Computed values

At the r2SCAN+U level, Li4Mn3O7 in P-1 shows a number of 3d electrons per manganese atom in filled states of 4.9, an occupied Mn 3d band centre relative to the VBM of -3.96 eV, a number of 2p electrons per oxygen atom in filled states of 5.1 and an occupied O 2p band centre relative to the VBM of -3.42 eV.

At the r2SCAN+rVV10 level, UI2F in R3m shows a valence band edge splitting ΔE_v between spin channels of 2.14 eV and an opposite-spin conduction band edge above the CBM of 0.65 eV.

At the r2SCAN level, Pt2NiIn in I4/mmm shows an E_form of -0.4 eV per atom.

According to r2SCAN, Tl2Ag3(PO4)3 in C2/c has an E_form of -1.6 eV per atom.

According to r2SCAN, CuIn5S8 in C2 has a V/N of 25 Å^3/atom.

According to r2SCAN+rVV10, C12H16N4Na in C2/c has a C11 of 17.0 GPa, a C12 of 9.8 GPa, a C13 of 9.9 GPa, a C22 of 18.8 GPa, a C23 of 8.9 GPa and a C33 of 14.2 GPa.

According to r2SCAN+rVV10, Ba3La3MgTe8 in R-3m has a R at λ = 450 nm of 28 %, a R at λ = 550 nm of 24 %, a R at λ = 633 nm of 20 % and a R at λ = 650 nm of 19 %.

According to r2SCAN, Na3Ca4(PO4)3(TeO3) in P63 has a number of 2p electrons per oxygen atom in filled states of 5.2 and an occupied O 2p band centre relative to the VBM of -2.24 eV.